Calculated properties

Crystal	Symmetry	Case	Theory	Remark	E_vac − E_VBM [eV]
MgMnSiO4 (110) surface	Imma	-	r²SCAN	-	3.43
SrZnAsF (102) surface	P4/nmm	-	r²SCAN	-	3.56
CuSiON	Cmce	(131) surface	r²SCAN	-	5.33
RbGeB3O7	Pna21	(010) surface	r²SCAN	-	6.31
ScAl(BO3)2 (10-14) surface	R-3	-	r²SCAN	-	7.34
CdAl4As4S (010) surface	Cm	-	r²SCAN	-	5.68
InAl2P3	Cmc21	(110) surface	r²SCAN	-	5.80
MnPt2Se6 (0001) surface	P-31m	-	r²SCAN	-	5.64
LiV3O8 (10-1) surface	P2_1/m	-	r²SCAN	-	7.29
Sr2PrSbO6 (11-2) surface	P2_1/c	-	r²SCAN	4f levels left out	5.57
Mg3P2 (111) surface	Ia-3	-	r2SCAN+rVV10	-	4.46
zircon-type ScPO4 (100) surface	I4_1/amd	-	r²SCAN	-	7.93
ilmenite-type ZnTiO3	R-3	(0001) surface	r2SCAN+rVV10	-	6.62
Mg2GeO4 (11-21) surface	P-3m1	-	r²SCAN	-	6.37
Ca2ZnGe3	P63/mmc	(11-28) surface	r²SCAN	-	3.77
Cs5Bi2 (0001) surface	R-3m	-	r²SCAN	-	1.75